4-atom indium cluster on the (111) surface of aluminum, lowest-energy 3D or upright configuration; r2SCAN+rVV10; shortest In-In bond length in the cluster: 3.05 Å; d<sub>min</sub> to surface Al: 2.77 Å; net Hirshfeld spin moment of the cluster: 0.0 μ_B; cluster adhesion energy referenced to the unrelaxed gas-phase cluster in its supported shape (positive means bound): 5.34 eV
the reaction C2H4* → CH2CH* + H* on Si-terminated TiSi(210) (axes b < c < a); rev-vdW-DF2; stretched C-H bond length in the TS geometry (bond breaking): 1.48 Å; magnitude of the imaginary frequency at the transition state in the rigid-slab approximation: 791 cm^-1; q<sub>Bader</sub>(ads) at the TS: -1.17 e; zero-point energy correction to the forward activation energy: -0.10 eV
amorphous SiO2 with 4.1 OH per nm², reaction O-H* + Mo(NMe2)4 → O-Mo(NMe2)3* + HNMe2 (Mo(NMe2)4 = tetrakis(dimethylamido)molybdenum) at a full inhibitor layer of (dimethylamino)trimethylsilane (bound by SiMe3(NMe2) + H* → SiC3H9* + C2H7N; 2.8 per nm²), 1.45 nm² cell, gas at 10 Pa; transition-state theory on HSE06-D3(BJ)//r2SCAN+rVV10 (remark: not checked against measurements; from a constrained structure, not a true saddle; one patch of a glass that a learned potential made; the slab has a lower form; with estimated vibrations); log10 of net reaction events per site per second at 150 °C, disregarding competing reactions: -31.0; log10 of net reaction events per site per second at 250 °C, disregarding competing reactions: -26.1; log10 of net reaction events per site per second at 350 °C, disregarding competing reactions: -22.6
bilayer 3R-MoSe<sub>2</sub> with stacking sequence AbA-BcB from bottom to top, P<sub>⊥</sub> = 4 GPa, sites bottom → top, anions uppercase; r2SCAN+rVV10 (remark: not checked against measurements); 2D electron density lost by the bottom layer to the top layer: 3.32 ×10¹² cm⁻²
Si-I, N<sub>Si</sub>, charge 0, spin 1/2, about C3v symmetry, nucleus: Si with 4 Si at 2.32 to 2.35 Å, 2.32 Å from the atom with the most spin, mean of 3 alike; PBEsol on HSE06 geometries (remark: the isotropic part lacks core polarization); A<sub>iso</sub>(²⁹Si): 6.14 MHz; b(²⁹Si) (A∥ = a + 2b): -1.44 MHz
dissociation of adsorbed SiH<sub>2</sub>Cl<sub>2</sub> into adsorbed SiHCl<sub>2</sub> and H on Si/Ti-terminated C54 TiSi<sub>2</sub>(131) (a < b < c setting); optB88-vdW//rev-vdW-DF2 (remark: not checked against measurements); reaction energy for separately adsorbed reactants and products: -0.56 eV
NiSi2 in Fm-3m, Sb on Ni's site; RPBE (remark: not checked against measurements); V<sub>rel</sub>: 28.5 Å3; slope of the defect formation energy versus biaxial strain in the (001) plane (tensile positive): -142 meV/%; formation energy change per unit tensile strain under [100] uniaxial stress: -42 meV/%
glassy Hf<sub>2</sub>Si<sub>2</sub>O<sub>5</sub>N<sub>2</sub>, reaction Si-N + H2O → Si-OH + H-N of one molecule with one Si-N bond, cleavage of one 1.69 Å bond selected for a low-lying TS, attacked Si coordinated to 3 O and 1 N, departing N to 1 Si and 3 Hf at 95°, 97° and 138° relative to the cleaved bond; r2SCAN+rVV10 (remark: a learned potential made the glass; other bonds change too); zero-point vibrational energy correction for the pre-reactive complex with respect to the separated molecule and glass: 0.12 eV